Calculated properties

IrRuLaAsP (C222₁) / r2SCAN+SOC / mean density of states in a window of roughly ±0.4 eV centred on E_F 0.465 states/eV per atom
Si4C (Imm2) / GFN1-xTB (tight binding) / mean density of states in a window of roughly ±0.4 eV centred on E_F 0.081 states/eV per atom